{"compound": "Cs₂FeF₆", "space_group": "#139", "method": "DFT-HSE06", "E_f [eV atom⁻¹]": -2.60}
{"compound": "LaPt₂Al₃", "space_group": "#12", "method": "DFT (LDA)", "crystal density [g/cm³]": 9.29, "DOS at the Fermi level [per eV per atom]": 0.46}
{"compound": "Li₂BaHfGe₂O₈", "space_group": "#147", "method": "DFT-HSE06", "mean atomic volume [Å³/atom]": 12.4}
{"compound": "hexagonal perovskite rubidium nickel chloride", "method": "r²SCAN+rVV10", "maximum magnetic moment on an individual atom [Bohr magnetons]": 1.59, "μ_0M_s [T]": 0.00, "energetic preference for ferromagnetism over the lowest-lying alternative ordering [meV per magnetic atom]": -10, "experiment": "ordered moment = 1.6 μB (for Ni, extrapolated to 0 K)"}